Computed values

- monoclinic HfO2 (P2_1/c), Sc-on-Hf substitution neighboring a La-on-Hf substitution, charge -1, spin 1/2, about C1 symmetry, nucleus: Hf with 7 O at 2.05 to 2.22 Å, 3.05 Å from the atom with the most spin: PBEsol on HSE06 geometries (remark: this charge is never the stable one) net spin on the atom (in its Voronoi cell) -0.004 electrons
- zinc-blende SiGe (F-43m), Au-on-Si substitution, an ordered alloy, charge +1, spin 1, about C1 symmetry, nucleus: Au with 4 Ge at 2.49 to 2.53 Å, part of the defect and with the most spin: hybrid DFT (HSE06) (remark: the ground state is unsure) net spin on the atom (in its Voronoi cell) 0.325 electrons, net s spin on the atom (in its PAW sphere) -0.006 electrons, net p spin on the atom (in its PAW sphere) 0.141 electrons, net d spin on the atom (in its PAW sphere) 0.070 electrons
- 4H-SiC, Ru-on-Si substitution, 4H polytype, charge -1, spin 1/2, on the hexagonal site of Si, about Cs symmetry, nucleus: Si with 4 C at 1.87 to 1.90 Å, 3.09 Å from the atom with the most spin, mean of 2 alike: PBEsol on HSE06 geometries net spin on the atom (in its Voronoi cell) 0.009 electrons
- hexagonal La2O3 (P-3m1), Co on La's site, charge -1, spin 3/2, about C3v symmetry, nucleus: La with 7 O at 2.33 to 2.81 Å, 3.3 Å from the atom with the most spin, mean of 3 alike: hybrid DFT (HSE06) net spin on the atom (in its Voronoi cell) 0.000 electrons
- beta-Si3N4, Ir at an interstitial site, charge +2, spin 1/2, about Ci symmetry, nucleus: Si with 4 N at 1.70 to 1.78 Å, 2.84 Å from the atom with the most spin, mean of 2 alike: r²SCAN on HSE06 geometries net spin on the atom (in its Voronoi cell) 0.000 electrons
- HfSiO4 (I4_1/amd), Si on the Hf site neighboring Si on the Hf site, charge +2, spin 1, about C1 symmetry, nucleus: Si with 4 O at 1.60 to 1.70 Å, 1.7 Å from the atom with the most spin: DD-PBE0 on HSE06 geometries net spin on the atom (in its Voronoi cell) -0.004 electrons
- monoclinic ZrO2 (P21/c), C on O's site next to F on O's site, charge 0, spin 1/2, on the O site with 4 Zr at a mean 2.21 Å and the O site with 3 Zr at a mean 2.09 Å, about C1 symmetry, nucleus: Zr with 5 O at 2.03 to 2.30 Å, 1 C at 2.20 Å and 1 F at 2.35 Å, 2.2 Å from the atom with the most spin: DD-PBE0 on HSE06 geometries (remark: this charge is never the stable one) net spin on the atom (in its Voronoi cell) 0.034 electrons
- Si2N2O (Cmc2_1), Cr-on-Si substitution, charge +1, spin 1/2, about C1 symmetry, nucleus: Cr with 1 O at 1.70 Å and 3 N at 1.75 to 1.77 Å, part of the defect and with the most spin: hybrid DFT (HSE06) net spin on the atom (in its Voronoi cell) 1.124 electrons, net s spin on the atom (in its PAW sphere) 0.011 electrons, net p spin on the atom (in its PAW sphere) 0.009 electrons, net d spin on the atom (in its PAW sphere) 1.111 electrons
- cubic Y2O3 (Ia-3), Al on Y's site next to Al on Y's site, charge -1, spin 1/2, on the Y site with 6 O at a mean 2.28 Å and the Y site with 6 O at a mean 2.28 Å, about C1 symmetry, nucleus: Y with 6 O at 2.21 to 2.41 Å, with the most spin: hybrid DFT (HSE06) net spin on the atom (in its Voronoi cell) 0.198 electrons, net s spin on the atom (in its PAW sphere) 0.011 electrons, net p spin on the atom (in its PAW sphere) 0.032 electrons, net d spin on the atom (in its PAW sphere) 0.084 electrons, net f spin on the atom (in its PAW sphere) 0.004 electrons
- wurtzite ZnO (P63mc), Cu on Zn's site next to In on Zn's site, charge +1, spin 1/2, about C1 symmetry, nucleus: Zn with 4 O at 1.94 to 2.00 Å, 3.34 Å from the atom with the most spin: PBEsol on HSE06 geometries net spin on the atom (in its Voronoi cell) 0.001 electrons
- BN (F-43m), Co-on-B substitution, charge -1, spin 3/2, about Td symmetry, nucleus: Co with 4 N at 1.82 Å, part of the defect and with the most spin: r²SCAN on HSE06 geometries net spin on the atom (in its Voronoi cell) 2.273 electrons
- diamond cubic Si (Fd-3m), Zn on Si's site next to interstitial Cr, charge +1, spin 3/2, about C3v symmetry, nucleus: Si with 3 Si at 2.36 Å, 1 Zn at 2.55 Å and 1 Cr at 2.61 Å, 2.61 Å from the atom with the most spin, mean of 3 alike: DD-PBE0 on HSE06 geometries (remark: may be spin-contaminated) net spin on the atom (in its Voronoi cell) -0.054 electrons
- diamond-cubic Ge, Co substitutional, at the measured lattice, charge -1, spin 1, about C3v symmetry, nucleus: Co with 4 Ge at 2.36 to 2.39 Å, part of the defect and with the most spin: PBEsol on HSE06 geometries (remark: a mean over unlike nuclei or directions; sensitive to the k-mesh) net spin on the atom (in its Voronoi cell) 1.367 electrons
- diamond (C), Sn substitutional neighboring a Be substitutional, charge -1, spin 1/2, about C3v symmetry, nucleus: C with 3 C at 1.52 Å, 1 Be at 1.62 Å and 1 Sn at 2.46 Å, 1.62 Å from the atom with the most spin, mean of 3 alike: r²SCAN on HSE06 geometries net spin on the atom (in its Voronoi cell) 0.057 electrons
- HfZrO4 (Pc), Sr on Hf's site next to Ta on Hf's site, polar orthorhombic phase, Hf and Zr in alternate (001) planes, charge 0, spin 1/2, about C1 symmetry, nucleus: Hf with 7 O at 2.03 to 2.26 Å, 2.08 Å from the atom with the most spin: PBEsol on HSE06 geometries (remark: this charge is never the stable one) net spin on the atom (in its Voronoi cell) -0.009 electrons
- monoclinic Ga2O3, Ti-on-Ga substitution neighboring a Li-on-Ga substitution, charge +1, spin 1, on the Ga site with 4 O at a mean 1.84 Å and the Ga site with 6 O at a mean 2.00 Å, about C1 symmetry, nucleus: Ga with 4 O at 1.82 to 1.89 Å, 1.89 Å from the atom with the most spin: DD-PBE0 on HSE06 geometries net spin on the atom (in its Voronoi cell) -0.006 electrons
- zinc-blende GaAs, Ti at an interstitial site, charge +1, spin 3/2, about Td symmetry, nucleus: Ga with 4 As at 2.39 to 2.53 Å and 1 Ti at 2.63 Å, 2.63 Å from the atom with the most spin, mean of 4 alike: DD-PBE0 on HSE06 geometries net spin on the atom (in its Voronoi cell) 0.057 electrons
- zinc-blende InP, Ga-on-P substitution, charge 0, spin 1, about C3v symmetry, nucleus: In with 4 P at 2.56 Å, 6.46 Å from the atom with the most spin, mean of 6 alike: r²SCAN on HSE06 geometries (remark: the ground state is unsure) net spin on the atom (in its Voronoi cell) 0.013 electrons
- zinc-blende GaP, Cu-on-Ga substitution, charge 0, spin 1, about C3v symmetry, nucleus: P with 4 Ga at 2.36 to 2.37 Å, 5.98 Å from the atom with the most spin, mean of 3 alike: PBEsol on HSE06 geometries (remark: sensitive to the k-mesh) net spin on the atom (in its Voronoi cell) 0.021 electrons
- wurtzite AlN, Pt-on-Al substitution, charge +1, spin 1, about C3v symmetry, nucleus: Al with 4 N at 1.87 to 1.91 Å, 2.99 Å from the atom with the most spin, mean of 3 alike: r²SCAN on HSE06 geometries net spin on the atom (in its Voronoi cell) 0.001 electrons